| Formula | Symmetry | Method | Fermi-level density of states [per eV per atom] |
|---|---|---|---|
| Sc4NiRu | P4/mmm, no. 123 | r2SCAN | 0.47 |
| Sr2Ag4InBi3 | P-4m2, no. 115 | r²SCAN+rVV10 | 0.24 |
| HfTi2Ta | P4/mmm | r2SCAN | 0.91 |
| lithium monosilicide | I41/a, no. 88 | r2SCAN | 0.008 |
| Sc2Au2In | P4/mbm | r2SCAN | 0.46 |
| TlAcMn2O6 | Imm2, no. 44 | r²SCAN+U | 0.18 |
| GdCo2SiC | Cmcm, no. 63 | r2SCAN | 0.31 |
| Y8PtSb3Te4 | R-3m | r²SCAN+rVV10 | 0.36 |
| CaLa4Al5 | P4/mmm | r2SCAN | 0.56 |
| K6Au2HgO | C2/m, no. 12 | r2SCAN | 0.31 |
| Mn2Co2Al7 | C2/m, no. 12 | r2SCAN | 0.25 |
| Sc3Ni7B2 | R-3m | r2SCAN | 0.60 |
| Ag2MgAlSe4 | I-4, no. 82 | r²SCAN+rVV10 | 0.92 |
| Ca3Pt | Pnma | r2SCAN | 0.56 |
| LaFe2SiN | Cmcm | r2SCAN | 0.085 |
| La2Pd2Ag3 | C2/m, no. 12 | r2SCAN | 0.41 |
| YV6Sn6 | P6/mmm, no. 191 | r2SCAN | 0.31 |
| BaMgZn2Al | I4mm, no. 107 | r2SCAN | 0.60 |
| Na3AgGe | Cmcm, no. 63 | r2SCAN | 0.12 |
| Nb3CrGa2C2 | P3m1, no. 156 | r2SCAN | 0.40 |
| Pd12PtZn3 | P4/mmm, no. 123 | r2SCAN | 1.24 |
| ErPt | Pnma, no. 62 | r2SCAN | 0.52 |
| CaNi4Cu | P-6m2, no. 187 | r2SCAN | 0.67 |
| TaFeNiPt | Pmmm, no. 47 | r2SCAN | 0.71 |
| SrCu2Ag | R3m, no. 160 | r2SCAN | 0.36 |
| LaMg14Al | Amm2, no. 38 | r2SCAN | 0.40 |
| Cu2AgAu8 | Cmmm, no. 65 | r2SCAN | 0.24 |
| Sr3AlSn3 | C2/m, no. 12 | r2SCAN | 0.25 |
| Ba2Mg2SnSi | P4mm, no. 99 | r2SCAN | 0.087 |
| CuAgSb | I4/mmm | r2SCAN | 0.36 |
| Ca2Ni2In | Immm, no. 71 | r2SCAN | 0.70 |
| Ni12Ga3Al | P4/mmm, no. 123 | r2SCAN | 0.52 |